Relaxed structures from a DFT study of an ordered alloy with La on 1 of 16 Cu sites in Cu (Fm-3m); neutral Cu15La cell of symmetry Im-3m, in tension along [110]

They can include metastable forms, forms that only their symmetry keeps from distorting, and reference structures, such as a clean host or a free molecule. Many lattices were held, and may come from another functional.

The crystal with its guest (Cu15La), relaxed in r2SCAN with the lattice free:
{"group": "Im-3m", "cell": {"a": 7.448}, "sites": [["Cu", "6b", 0, 0, 0.5], ["Cu", "24h", 0, 0.2649, 0.2649], ["La", "2a", 0, 0, 0]]}

The crystal with its guest (Cu15La), relaxed in r2SCAN with its tensile strain held at 1% and its other strains free:
{"group": "Fmmm", "cell": {"a": 7.374, "b": 10.549, "c": 10.638}, "sites": [["Cu", "4b", 0, 0, 0.5], ["Cu", "8c", 0, 0.25, 0.25], ["Cu", "8h", 0, 0.235, 0.5], ["Cu", "8i", 0, 0, 0.2643], ["Cu", "32p", 0.2355, 0.1325, 0.3669], ["La", "4a", 0, 0, 0]]}

The crystal with its guest (Cu15La), relaxed in r2SCAN with its tensile strain held at 2.5% and its other strains free:
{"group": "Fmmm", "cell": {"a": 7.256, "b": 10.583, "c": 10.796}, "sites": [["Cu", "4b", 0, 0, 0.5], ["Cu", "8c", 0, 0.25, 0.25], ["Cu", "8h", 0, 0.2348, 0.5], ["Cu", "8i", 0, 0, 0.2632], ["Cu", "32p", 0.236, 0.1327, 0.3659], ["La", "4a", 0, 0, 0]]}

The crystal with its guest (Cu15La), relaxed in r2SCAN with its tensile strain held at 7.5% and its other strains free:
{"group": "Fmmm", "cell": {"a": 6.826, "b": 10.749, "c": 11.323}, "sites": [["Cu", "4b", 0, 0, 0.5], ["Cu", "8c", 0, 0.25, 0.25], ["Cu", "8h", 0, 0.2342, 0.5], ["Cu", "8i", 0, 0, 0.2582], ["Cu", "32p", 0.2366, 0.1329, 0.3633], ["La", "4a", 0, 0, 0]]}

The crystal with its guest (Cu15La), relaxed in r2SCAN with its tensile strain held at 3.75% and its other strains free:
{"group": "Fmmm", "cell": {"a": 7.156, "b": 10.617, "c": 10.928}, "sites": [["Cu", "4b", 0, 0, 0.5], ["Cu", "8c", 0, 0.25, 0.25], ["Cu", "8h", 0, 0.2346, 0.5], ["Cu", "8i", 0, 0, 0.2622], ["Cu", "32p", 0.2363, 0.1328, 0.3652], ["La", "4a", 0, 0, 0]]}

The crystal with its guest (Cu15La), relaxed in r2SCAN with its tensile strain held at 6.25% and its other strains free:
{"group": "Fmmm", "cell": {"a": 6.938, "b": 10.697, "c": 11.191}, "sites": [["Cu", "4b", 0, 0, 0.5], ["Cu", "8c", 0, 0.25, 0.25], ["Cu", "8h", 0, 0.2342, 0.5], ["Cu", "8i", 0, 0, 0.2595], ["Cu", "32p", 0.2367, 0.1328, 0.3637], ["La", "4a", 0, 0, 0]]}

The crystal with its guest (Cu15La), relaxed in r2SCAN with its tensile strain held at 5.63% and its other strains free:
{"group": "Fmmm", "cell": {"a": 7.0, "b": 10.675, "c": 11.126}, "sites": [["Cu", "4b", 0, 0, 0.5], ["Cu", "8c", 0, 0.25, 0.25], ["Cu", "8h", 0, 0.2343, 0.5], ["Cu", "8i", 0, 0, 0.2603], ["Cu", "32p", 0.2366, 0.1328, 0.3641], ["La", "4a", 0, 0, 0]]}

The crystal with its guest (Cu15La), relaxed in r2SCAN with its tensile strain held at 5% and its other strains free:
{"group": "Fmmm", "cell": {"a": 7.051, "b": 10.653, "c": 11.06}, "sites": [["Cu", "4b", 0, 0, 0.5], ["Cu", "8c", 0, 0.25, 0.25], ["Cu", "8h", 0, 0.2343, 0.5], ["Cu", "8i", 0, 0, 0.261], ["Cu", "32p", 0.2366, 0.1328, 0.3644], ["La", "4a", 0, 0, 0]]}

The crystal with its guest (Cu15La), relaxed in r2SCAN with its tensile strain held at 4.37% and its other strains free:
{"group": "Fmmm", "cell": {"a": 7.107, "b": 10.634, "c": 10.993}, "sites": [["Cu", "4b", 0, 0, 0.5], ["Cu", "8c", 0, 0.25, 0.25], ["Cu", "8h", 0, 0.2345, 0.5], ["Cu", "8i", 0, 0, 0.2616], ["Cu", "32p", 0.2365, 0.1328, 0.3648], ["La", "4a", 0, 0, 0]]}

The crystal with its guest (Cu15La), relaxed in PBEsol with the lattice free:
{"group": "Im-3m", "cell": {"a": 7.404}, "sites": [["Cu", "6b", 0, 0, 0.5], ["Cu", "24h", 0, 0.2636, 0.2636], ["La", "2a", 0, 0, 0]]}

The crystal with its guest (Cu15La), relaxed in PBEsol with its tensile strain held at 1% and its other strains free:
{"group": "Fmmm", "cell": {"a": 7.339, "b": 10.484, "c": 10.576}, "sites": [["Cu", "4b", 0, 0, 0.5], ["Cu", "8c", 0, 0.25, 0.25], ["Cu", "8h", 0, 0.2363, 0.5], ["Cu", "8i", 0, 0, 0.2631], ["Cu", "32p", 0.2367, 0.1318, 0.3676], ["La", "4a", 0, 0, 0]]}

The crystal with its guest (Cu15La), relaxed in PBEsol with its tensile strain held at 2.5% and its other strains free:
{"group": "Fmmm", "cell": {"a": 7.222, "b": 10.508, "c": 10.733}, "sites": [["Cu", "4b", 0, 0, 0.5], ["Cu", "8c", 0, 0.25, 0.25], ["Cu", "8h", 0, 0.2361, 0.5], ["Cu", "8i", 0, 0, 0.262], ["Cu", "32p", 0.2372, 0.1319, 0.3666], ["La", "4a", 0, 0, 0]]}

The crystal with its guest (Cu15La), relaxed in PBEsol with its tensile strain held at 3.75% and its other strains free:
{"group": "Fmmm", "cell": {"a": 7.124, "b": 10.543, "c": 10.864}, "sites": [["Cu", "4b", 0, 0, 0.5], ["Cu", "8c", 0, 0.25, 0.25], ["Cu", "8h", 0, 0.236, 0.5], ["Cu", "8i", 0, 0, 0.261], ["Cu", "32p", 0.2375, 0.1321, 0.3659], ["La", "4a", 0, 0, 0]]}

The crystal with its guest (Cu15La), relaxed in PBEsol with its tensile strain held at 7.5% and its other strains free:
{"group": "Fmmm", "cell": {"a": 6.81, "b": 10.666, "c": 11.257}, "sites": [["Cu", "4b", 0, 0, 0.5], ["Cu", "8c", 0, 0.25, 0.25], ["Cu", "8h", 0, 0.2358, 0.5], ["Cu", "8i", 0, 0, 0.2573], ["Cu", "32p", 0.2376, 0.1322, 0.3641], ["La", "4a", 0, 0, 0]]}

The crystal with its guest (Cu15La), relaxed in PBEsol with its tensile strain held at 4.37% and its other strains free:
{"group": "Fmmm", "cell": {"a": 7.076, "b": 10.562, "c": 10.929}, "sites": [["Cu", "4b", 0, 0, 0.5], ["Cu", "8c", 0, 0.25, 0.25], ["Cu", "8h", 0, 0.236, 0.5], ["Cu", "8i", 0, 0, 0.2605], ["Cu", "32p", 0.2375, 0.1321, 0.3656], ["La", "4a", 0, 0, 0]]}

The crystal with its guest (Cu15La), relaxed in PBEsol with its tensile strain held at 6.25% and its other strains free:
{"group": "Fmmm", "cell": {"a": 6.922, "b": 10.618, "c": 11.126}, "sites": [["Cu", "4b", 0, 0, 0.5], ["Cu", "8c", 0, 0.25, 0.25], ["Cu", "8h", 0, 0.2358, 0.5], ["Cu", "8i", 0, 0, 0.2587], ["Cu", "32p", 0.2377, 0.1322, 0.3646], ["La", "4a", 0, 0, 0]]}

The crystal with its guest (Cu15La), relaxed in PBEsol with its tensile strain held at 5% and its other strains free:
{"group": "Fmmm", "cell": {"a": 7.021, "b": 10.579, "c": 10.995}, "sites": [["Cu", "4b", 0, 0, 0.5], ["Cu", "8c", 0, 0.25, 0.25], ["Cu", "8h", 0, 0.2359, 0.5], ["Cu", "8i", 0, 0, 0.2599], ["Cu", "32p", 0.2376, 0.1321, 0.3652], ["La", "4a", 0, 0, 0]]}

The crystal with its guest (Cu15La), relaxed in PBEsol with its tensile strain held at 5.33% and its other strains free:
{"group": "Fmmm", "cell": {"a": 6.995, "b": 10.593, "c": 11.03}, "sites": [["Cu", "4b", 0, 0, 0.5], ["Cu", "8c", 0, 0.25, 0.25], ["Cu", "8h", 0, 0.2359, 0.5], ["Cu", "8i", 0, 0, 0.2595], ["Cu", "32p", 0.2376, 0.1322, 0.3651], ["La", "4a", 0, 0, 0]]}

The crystal with its guest (Cu15La), relaxed in RPBE with the lattice free:
{"group": "Im-3m", "cell": {"a": 7.652}, "sites": [["Cu", "6b", 0, 0, 0.5], ["Cu", "24h", 0, 0.2645, 0.2645], ["La", "2a", 0, 0, 0]]}

The crystal with its guest (Cu15La), relaxed in RPBE with its tensile strain held at 1% and its other strains free:
{"group": "Fmmm", "cell": {"a": 7.586, "b": 10.829, "c": 10.929}, "sites": [["Cu", "4b", 0, 0, 0.5], ["Cu", "8c", 0, 0.25, 0.25], ["Cu", "8h", 0, 0.2353, 0.5], ["Cu", "8i", 0, 0, 0.2638], ["Cu", "32p", 0.2358, 0.1322, 0.3671], ["La", "4a", 0, 0, 0]]}

The crystal with its guest (Cu15La), relaxed in RPBE with its tensile strain held at 2.5% and its other strains free:
{"group": "Fmmm", "cell": {"a": 7.472, "b": 10.852, "c": 11.091}, "sites": [["Cu", "4a", 0, 0, 0], ["Cu", "8c", 0, 0.25, 0.25], ["Cu", "8h", 0, 0.2351, 0], ["Cu", "8i", 0, 0, 0.2375], ["Cu", "32p", 0.2363, 0.1323, 0.1339], ["La", "4b", 0, 0, 0.5]]}

The crystal with its guest (Cu15La), relaxed in RPBE with its tensile strain held at 7.5% and its other strains free:
{"group": "Fmmm", "cell": {"a": 7.083, "b": 10.953, "c": 11.633}, "sites": [["Cu", "4a", 0, 0, 0], ["Cu", "8c", 0, 0.25, 0.25], ["Cu", "8h", 0, 0.2342, 0], ["Cu", "8i", 0, 0, 0.2432], ["Cu", "32p", 0.2364, 0.1322, 0.1368], ["La", "4b", 0, 0, 0.5]]}

The crystal with its guest (Cu15La), relaxed in RPBE with its tensile strain held at 3.75% and its other strains free:
{"group": "Fmmm", "cell": {"a": 7.383, "b": 10.871, "c": 11.227}, "sites": [["Cu", "4a", 0, 0, 0], ["Cu", "8c", 0, 0.25, 0.25], ["Cu", "8h", 0, 0.2349, 0], ["Cu", "8i", 0, 0, 0.2387], ["Cu", "32p", 0.2365, 0.1323, 0.1347], ["La", "4b", 0, 0, 0.5]]}

The crystal with its guest (Cu15La), relaxed in RPBE with its tensile strain held at 6.25% and its other strains free:
{"group": "Fmmm", "cell": {"a": 7.189, "b": 10.919, "c": 11.497}, "sites": [["Cu", "4a", 0, 0, 0], ["Cu", "8c", 0, 0.25, 0.25], ["Cu", "8h", 0, 0.2344, 0], ["Cu", "8i", 0, 0, 0.2416], ["Cu", "32p", 0.2366, 0.1322, 0.1362], ["La", "4b", 0, 0, 0.5]]}

The crystal with its guest (Cu15La), relaxed in RPBE with its tensile strain held at 5% and its other strains free:
{"group": "Fmmm", "cell": {"a": 7.289, "b": 10.893, "c": 11.362}, "sites": [["Cu", "4a", 0, 0, 0], ["Cu", "8c", 0, 0.25, 0.25], ["Cu", "8h", 0, 0.2346, 0], ["Cu", "8i", 0, 0, 0.2403], ["Cu", "32p", 0.2365, 0.1322, 0.1355], ["La", "4b", 0, 0, 0.5]]}

The crystal with its guest (Cu15La), relaxed in RPBE with its tensile strain held at 4.37% and its other strains free:
{"group": "Fmmm", "cell": {"a": 7.334, "b": 10.872, "c": 11.294}, "sites": [["Cu", "4a", 0, 0, 0], ["Cu", "8c", 0, 0.25, 0.25], ["Cu", "8h", 0, 0.2346, 0], ["Cu", "8i", 0, 0, 0.2393], ["Cu", "32p", 0.2366, 0.1323, 0.1351], ["La", "4b", 0, 0, 0.5]]}

The crystal with its guest (Cu15La), relaxed in RPBE with its tensile strain held at 4.69% and its other strains free:
{"group": "Fmmm", "cell": {"a": 7.31, "b": 10.889, "c": 11.328}, "sites": [["Cu", "4a", 0, 0, 0], ["Cu", "8c", 0, 0.25, 0.25], ["Cu", "8h", 0, 0.2347, 0], ["Cu", "8i", 0, 0, 0.2397], ["Cu", "32p", 0.2366, 0.1323, 0.1353], ["La", "4b", 0, 0, 0.5]]}
